Calculated properties

Compound & Symmetry & Case & Method & Remark & Formation enthalpy [eV] \\
\hline
Y$_{3}$Co$_{7}$Ni$_{2}$ & C2/m & neutral vacancy on the Ni sublattice, 36-atom cell, from the pure elements & PBEsol & doubtful: it relaxed to a cell whose proportions differ from the given one's by over 8% & 1.4 \\